formula & symmetry & case & functional & calculated band gap [eV] \\
\hline
Zr$_{2}$Ru$_{3}$NiGe$_{3}$ & Amm2 & - & LDA & 0.00 \\
Sc3Ir2Ga4 & - & (001) film, about 14 Å thick (on the ordered crystal's own axes), with Zn for the outermost Ga & r²SCAN & 0.00 \\
CaSc2Pd2 & P4/mbm & - & HISS & 0.00 \\
SrAl$_{2}$Te$_{4}$ & - & thin film exposing the (100) face, thickness ≈ 12 Å, indices referred to the ordered cell & HSEsol & 2.43 \\
Ti$_{5}$Ni$_{6}$Al(001) slab & Immm & 12.0 Å thick layer & r²SCAN & 0.00 \\
TlInF$_{3}$(010) slab & C2/m & 6.5 Å thick layer & HSE06 & 2.74 \\
CaO$_{2}$ & Immm & - & HSEsol & 4.11 \\
NiAl4 & I4/mmm & - & HSE06 & 0.00 \\